DFT results

Formula & Space group & Case & Theory & Remark & Result \\
\hline
4H-SiC & P63mc & interstitial C next to interstitial O, 4H polytype, charge 0, C1 symmetry, local vibrational mode: the 4th highest of 6 & r²SCAN & may lie within the host's longitudinal optical band & ¹²C→¹³C isotope shift of the harmonic frequency for the defect's C atom -4.6 cm-1 \\
zinc-blende Si₀.₅Ge₀.₅ & F4̄3m, no. 216 & complex of the H interstitial and Sn substituting for Ge (Hᵢ–Sn_Ge), an ordered alloy, charge -1, C3v symmetry, local vibrational mode: the 2nd highest of 4, a bend or wag of H across its bond to Si, 2-fold degenerate & r²SCAN & the cell may be too small & H→D isotope shift of the defect's harmonic vibrational frequency -224.9 cm-1; harmonic frequency ratio r = ω(H)/ω(D) for deuterium substitution of the defect's hydrogen 1.396 \\